| Formula | Symmetry | Case | Method | Remark | Result |
|---|---|---|---|---|---|
| Br4OOsRb | C2/m, monoclinic | - | LDA | doubtful: the average over energy may be far from the value at the Fermi level itself, and can even change the other way | density of states within about 0.2 eV of the Fermi level 0.975 states/eV per atom |
| HfSTe7Zr3 | P3m1, trigonal | +1.6% biaxial strain parallel to (0001) | rev-vdW-DF2 | - | density of states within about 0.4 eV of the Fermi level 0.345 states/eV per atom; energy relative to the unstrained cell 3.401 meV/atom; mean in-plane stress, positive in tension 1.267 GPa |
| Ba6SnO8 | Fm-3m | - | HSE06 | - | longitudinal speed of sound in a polycrystal 4.786 km/s; transverse speed of sound in a polycrystal 2.606 km/s; elastic Debye temperature 315.2 K |
| MgHg3Se3Te | P3m1 | - | PET-OMAD-S+D3(BJ) (machine-learned potential) | - | shear modulus (Hill average) 10.55 GPa; Young's modulus (Hill average) 29.57 GPa; elastic constant C11 64.62 GPa; elastic constant C12 47.88 GPa; elastic constant C13 37.66 GPa; elastic constant C33 76.20 GPa |
| AlSn2NbO6 | Amm2 | - | MACE-MPA-0 (machine-learned potential) | doubtful: it relaxed to a cell whose proportions differ from the given one's by over 8% | lowest optical phonon at the zone centre (negative if imaginary) 72.30 cm⁻¹ |
| Ba2PdS | R-3m | - | HSE06 | - | computed band gap 1.13 eV |
| Fe4Ga3Mg | R-3m, rhombohedral | 8 GPa | r²SCAN | - | net moment 1.04 μB/atom |
| Cr2VNb2N5 | P1 | - | PET-OMat-S (machine-learned potential) | - | energy of formation -0.75 eV/atom |
| Co8TiY3 | R3m, rhombohedral | - | r²SCAN | doubtful | net moment 0.62 μB/atom |
| AgCdNi2Sc4 | R-3m, rhombohedral | - | PET-OMat-S (machine-learned potential) | - | bulk modulus 85 GPa |
| C10H8Cl2CuI2N2 | P-1, triclinic | under uniaxial strain of +1.5% in the [100] direction, other dimensions fixed | optB88-vdW | doubtful | mean electron mass 2.94 m_e |
| AlInN4Y2 | Cmmm, orthorhombic | - | PBEsol | - | mean electron mass 0.09 m_e |